Calculated properties

According to PBEsol+DMFT, Co3Ni8 (#12) has a calculated energy gap of 0.00 eV.

According to mBEEF, La3In2Ga (#164) (+0.8% biaxial strain in the (11-20) plane) has an electronic DOS in a window of about ±0.2 eV centered on the Fermi energy of 0.544 states/eV per atom.

At the DFT (PBEsol) level, Ta2TiBi (#63) (on the lattice of Hf2TiBi) shows an electronic DOS in a window of about ±0.2 eV centered on the Fermi energy of 0.956 states/eV per atom.

At the PET-OMat-S (machine-learned potential) level, Ag2CdSnSe2Te2 (#5) shows a volume of 31.8 Å3/atom.

At the DFT (PBEsol) level, TiRh4Al5 (#123) (-1.5% biaxial strain in the (001) plane) shows a volume of 13.5 Å3/atom.

At the HISS+SOC level, Ca2Pt2Zn (#71) shows a volume of 21.0 Å3/atom.

According to PET-OMat-S (machine-learned potential), La5As4Bi (#139) has a volume of 31.2 Å3/atom.

At the r²SCAN+D3(BJ) level, C18H14O2Se2 (#2) shows an E_form of -0.04 eV per atom.

According to r²SCAN+SOC, CeRuBiO (P4/nmm) has an electronic DOS in a window of about ±0.2 eV centered on the Fermi energy of 1.306 states/eV per atom, a largest on-site spin moment of 0.815 μB and a maximum magnitude of the site-projected orbital moment of 0.255 μB.

At the DFT (r2SCAN) level, ε-FeSi (P213) (at 8 GPa) shows a volume of 10.4 Å3/atom.

At the DFT (r2SCAN) level, CoNiAl4O8 (F-43m) (remark: not the ground state) shows a crystal density of 4.449 g/cc, a mean nearest-neighbour (NN) spacing of 1.916 Å, a lattice constant a of 8.082 Å and a mean Ni-site bond distance (CN = 4) of 1.947 Å.

According to PBEsol+D3(BJ)-ATM, CaOF (C2/m) (+1.2% biaxial strain in the (001) plane) (remark: doubtful) has a reciprocal of the direction-averaged inverse hole effective mass of 7.824 m_0.

At the DFT (PBEsol) level, ZrIr6Al (P4/mmm) shows a bulk modulus of 302 GPa.

According to optB88-vdW, Nb2BiO6 (#12) has a calculated energy gap of 0.00 eV.

According to DFT (PBEsol), Be3Zn3S4Te2 (#156) has a volume of 19.3 Å3/atom.

According to DFT (PBEsol), ordered Cs0.5K0.5PbAs (#156) has an E_form of -0.32 eV per atom.